compound, space group, system, functional, remark, result
"In-Ga-Zn oxide (amorphous, 1:1:4 metal atomic ratio)", -, "In atom (bonded to 5 O; 3.97 Å from the defect) at an O vacancy holding one H (charge -1; as H on metal; the missing O was bonded to 1 In, 1 Ga and 2 Zn; nearest metals Ga at 1.9 Å, Zn at 2.1 Å, In at 2.4 Å, Zn at 2.6 Å and In at 3.3 Å)", r2SCAN meta-GGA, "such values missed their lab check, which had only other elements; a learned potential made the glass; it may ionize in a larger cell; metals trap two of the electrons, and in HSE06 such forms are almost never as stable as charge +1", quadrupole coupling C_Q of ¹¹⁵In 70 MHz; field-gradient asymmetry η 0.88
AlSb (F-43m) with Si on 6.25% of the Sb sites (1.1×10²¹ cm⁻³), -, "periodic array of neutral dopants, at the undoped r2SCAN+rVV10 lattice, no spin-orbit coupling", TASK on r2SCAN geometries, not checked against measurements, Fermi level below the valence band edge (undoped host with as many holes in jellium) 0.283 eV
Hf0.5Zr0.5O2 with the monoclinic P21/c structure and dual cation substitution by Sr (6.25%) and Ta (12.5%), -, "stress-free, one quasi-random Hf13Zr13Ta4Sr2O64 cell", r2SCAN+rVV10, not checked against measurements, Hill bulk modulus 170 GPa; Hill shear modulus 92 GPa
amorphous In-Ga-O with In:Ga = 2:1, -, "In atom (neighbours O at 2.09, 2.14, 2.17, 2.20 and 2.36 Å; H at 1.95 Å; nearest metal Ga at 3.06 Å; 1.95 Å from the defect) at an O vacancy holding one H (charge +1; as H on metal; the missing O was bonded to 4 In; nearest metals In at 2.2 Å, In at 2.2 Å, In at 2.5 Å, In at 2.6 Å and Ga at 3.6 Å)", r2SCAN meta-GGA, "not checked against measurements; a learned potential made the glass; without the cell's charged background, about 0.2 eV higher per unit of positive charge; with the core hole its sign may differ", initial-state In 1s binding-energy shift (relative to its element's mean in the defect-free film) 0.36 eV; initial-state In 1s binding-energy shift (relative to the same atom without the defect) 0.30 eV
reaction [Sn(C6H5O2)(H2O)2]⁺(aq) ⇌ [Sn(C6H4O2)(H2O)2](aq) + H⁺(aq), -, "ligand, in any protonation state: catecholate", ωB97M-V/SMD//B3LYP-D4 with no outer waters and a literature proton hydration energy, this method missed its lab check; the method's mean absolute error on like measurements is 4.1 log units, pKa at 25 °C -2.0; standard Gibbs energy of reaction at 25 °C -11.2 kJ/mol
gas-phase reaction AlHCl2 + H2 → AlH2Cl + HCl, -, -, ωB97M-V//ωB97X-D3(BJ), -, Eckart tunneling factor at the highest transition state (100 °C) 1; Eckart tunneling factor at the highest transition state (200 °C) 1; Eckart tunneling factor at the highest transition state (300 °C) 1; Eckart tunneling factor at the highest transition state (400 °C) 1
a free-standing (101) film of 6 cation layers cut from polar orthorhombic (Pca21) ZrO2, -, "polar axis c, with 3 H2O taken up on each face and 1 × (H⁺ taken off on the positive face and H⁺ added on the negative face) per 37 Å² cell", one-shot HSE06 on r2SCAN+rVV10 orbitals and geometries, this method missed its lab check; sensitive to the arrangement of H; the k-mesh can miss a band edge, "ionisation energy (from the bulk band edge, polarization's positive face) 6.19 eV"
the reaction Si2Cl6* → 2 SiCl3* on Si-terminated NbSi2(10-12) precovered with 13.7 Si per nm², -, 1.53 nm² cell, rev-vdW-DF2, the layer has a lower arrangement that the search missed; DFT didn't follow the whole path, Si-Si distance in the transition state (breaking bond) 2.82 Å; magnitude of the transition state's imaginary frequency (rigid slab) 79 cm-1; net Bader charge on the adsorbate in the transition state -0.61 e; zero-point correction to the forward barrier -0.04 eV
TiSi2, Cmcm, "free-standing [100] nanowire (d = 1.36 nm), 36 atoms per repeat, as Ti12Si24", r2SCAN meta-GGA, "magnetic here, unlike the bulk, perhaps spuriously", mean change in bond length on relaxing from the ideal cut -0.6 %; largest distance between nuclei across the wire 12.7 Å
gaseous NiF(iPr-amd), -, "name: (N,N'-diisopropylacetamidinato)fluoronickel", r2SCAN-D4//ωB97X-D3(BJ), not checked against measurements; the double hybrid and the other functionals disagree, vertical electron affinity 0.90 eV
wurtzite AlN, -, "boron-hafnium pair (B_Al–Hf_Al), charge 0, spin 1/2, about C1 symmetry, nucleus: Hf with 5 N at 2.06 to 2.82 Å, part of the defect and with the most spin", HSE06 hybrid DFT, -, net spin on the atom (in its Voronoi cell) 0.402 electrons; net s spin on the atom (in its PAW sphere) 0.004 electrons; net p spin on the atom (in its PAW sphere) 0.006 electrons; net d spin on the atom (in its PAW sphere) 0.305 electrons
amorphous In-Ga-Zn oxide (In:Ga:Zn = 1:3:2), -, "Zn atom (neighbours O at 1.97, 2.00 and 2.01 Å; nearest metal Ga at 2.65 Å; 1.93 Å from the defect) at an O vacancy with one H 4.2 Å away (charge 0; as H on metal; the missing O was bonded to 2 In and 1 Ga; the metals nearest to the vacant site are Ga at 1.9 Å, Zn at 1.9 Å, Zn at 2.3 Å, In at 3.1 Å and Ga at 3.8 Å)", LAK on r2SCAN geometries, not checked against measurements; a learned potential made the glass; the isotropic part lacks core polarization; this form is never the stable one in HSE06, isotropic ⁶⁷Zn hyperfine coupling 224 MHz; principal ⁶⁷Zn hyperfine value (smallest in size) 214 MHz; principal ⁶⁷Zn hyperfine value (middle in size) 217 MHz; principal ⁶⁷Zn hyperfine value (largest in size) 241 MHz
amorphous Ga-Zn-O with Ga:Zn = 1:1, -, "O atom (neighbours Ga at 1.84 Å (which has 4 O), Zn at 1.99 Å (5 O), Zn at 2.05 Å (4 O), Zn at 2.11 Å (4 O)), defect-free, quenched sample 7", LAK ΔSCF on r2SCAN geometries, not checked against measurements; a learned potential made the glass, core-level O 1s binding-energy shift (relative to its element's mean in the defect-free film) -0.19 eV
"t-ZrO2 (101) slab in vacuum (P42/nmc, 6 cation layers)", -, "indexed on a 3.6 × 3.6 × 5.2 Å cell, 1×2 cell, bare, doped with 2 La for Zr and 1 O vacancy per 91 Å² cell, dopants in the outermost cation layer", r2SCAN on r2SCAN+rVV10 geometries, the same calculation in r2SCAN+rVV10 missed its lab check; the doped film is only metastable with the dopants in the middle, segregation energy from the film's middle (negative if favorable) -1.698 eV per La
amorphous In-Ga-O with In:Ga = 3:1, -, "O atom (bonded to 1 In and 2 Ga at 1.87 to 2.09 Å), defect-free, quenched sample 6", HSE06 on r2SCAN geometries, such values missed their lab check; a learned potential made the glass, quadrupole coupling C_Q of ¹⁷O 5.80 MHz
"In-Ga-Zn oxide (amorphous, 1:2:1 metal atomic ratio)", -, "Zn atom (bonded to 4 O; 3.04 Å from the defect) at an O vacancy with one H 2.4 Å away (charge -1; as H on metal; the missing O was bonded to 3 Ga; the metals nearest to the vacant site are Ga at 1.4 Å, Zn at 2.0 Å, Ga at 2.3 Å, Zn at 3.0 Å and Ga at 3.2 Å)", r2SCAN meta-GGA, "not checked against measurements; a learned potential made the glass; metals trap two of the electrons, and in HSE06 such forms are almost never as stable as charge +1; without the cell's charged background, about 0.2 eV higher per unit of positive charge; with the core hole its sign may differ", initial-state Zn 1s binding-energy shift (relative to its element's mean in the defect-free film) -0.13 eV; initial-state Zn 1s binding-energy shift (relative to the same atom without the defect) 0.07 eV
reaction CoCp(CO)2* → Co(cyclo[CCHCHCHCH])(CO)2* + H* on Si-terminated CoSi2(111) precovered with 6.1 I per nm², -, 1.49 nm² cell, rev-vdW-DF2, "this method missed its lab check on clean surfaces' barriers; the layer rearranges into a higher form than its reference, and a lower one may exist; the search may have missed a lower arrangement of the layer", activation barrier from the adsorbed reactant 1.92 eV; energy of the transition state relative to the gas-phase reactant 1.40 eV
the aqueous equilibrium [Ru(C3H4N2)2(H2O)4]³⁺ ⇌ [Ru(C3H4N2)2(OH)(H2O)3]²⁺ + H⁺, -, "ligand, in any protonation state: pyrazole", r2SCAN-D4/SMD//B3LYP-D4 with 12 explicit outer waters, the same calculation in ωB97M-V/SMD missed its lab check; the method's mean absolute error on like measurements is 2.6 log units, pKa at 25 °C -1.9
missing arsenic atom near the interface of Al0.25Ga0.75As coherently grown on GaAs(001), -, "3.5 Å into the GaAs from interface 1, at a site bonded to 4 Ga", r2SCAN meta-GGA, one site in one model; the defect moves or rebonds away from this site; not converged with the cell's size; the same calculation in HSE06 missed its lab check, effective correlation energy U (charge -1) 0.32 eV; effective correlation energy U (charge -2) -0.24 eV
gaseous SiH2(OH2), -, name: aquadihydridosilicon, binary-encounter-Bethe (BEB) theory on G0W0 levels//ωB97X-D3(BJ), this method missed its lab check, peak total electron-impact ionization cross section 7.70 Å²
gas-phase reaction Ta(CH3)Cl2I2 + HI → TaCl2I3 + CH4, -, -, PBE0-D3(BJ)//ωB97X-D3(BJ), the same calculation in ωB97M-V missed its lab check on activation energies, "activation enthalpy at 298 K (from separated reactants, singlet path) 22.6 kJ/mol"
hexafluorobutadiene adsorbed on bare GaAs(110), -, "coverage 0.74 per nm², intact", rev-vdW-DF2//r2SCAN+rVV10, the same calculation in r2SCAN+rVV10 missed its lab check, adsorption energy (negative if bound) -0.86 eV
alpha-Al2O3, R-3c, "interstitial Rh, charge +1, spin 1, about S6 symmetry, nucleus: Al with 6 O at 1.82 to 2.09 Å and 1 Rh at 2.24 Å, 2.24 Å from the atom with the most spin, mean of 2 alike", r2SCAN on HSE06 geometries, the isotropic part lacks core polarization, isotropic ²⁷Al hyperfine coupling a -14.9 MHz; axial ²⁷Al hyperfine coupling b (A∥ = a + 2b) 0.71 MHz
ZrS2-supported HfSSe layer (S-Hf-Se bottom to top) in AbC AbC registry, -, "sites lettered from the bottom, anions in capitals, strained to a common lattice", r2SCAN+rVV10, not checked against measurements, interlayer spacing between the facing atomic planes 3.018 Å; electrostatic potential step (vacuum above minus below) -20.2 mV; interlayer shear mode of rigid layers 17.7 cm-1; interlayer breathing mode of rigid layers 34.8 cm-1; electron transfer from the lower layer to the upper -0.88 ×10¹² cm⁻²